α-quartz SiO2, Sn replacing Si complexed with N replacing O, charge 0, C1 symmetry, atom: the defect's N, with 1 Si and 1 Sn as neighbours / DFT-r2SCAN / highest local vibrational mode (LVM) frequency with only this atom allowed to move 859 1/cm / Einstein-oscillator wavenumber ν̃_E for one atom vibrating along its second-stiffest axis in an otherwise rigid lattice 466 1/cm / ν̃_E (softest axis, all other atoms fixed) 246 1/cm
amorphous In-Ga-Zn-O (In:Ga:Zn = 1:1:2), In atom (with a share of the trapped electrons; neighbours O at 2.13, 2.18, 2.22 and 2.25 Å; nearest metal Ga at 2.86 Å; 1.76 Å from the defect) at an O vacancy (charge 0; the missing O was bonded to 1 In, 1 Ga and 1 Zn; nearest metals Ga at 1.4 Å, In at 1.8 Å, Zn at 2.4 Å, Zn at 3.2 Å and Zn at 3.3 Å) / HSE06 ΔSCF on r2SCAN geometries (remark: not checked against measurements; a learned potential made the glass) / In 3d binding energy relative to the average for indium in the defect-free film -0.15 eV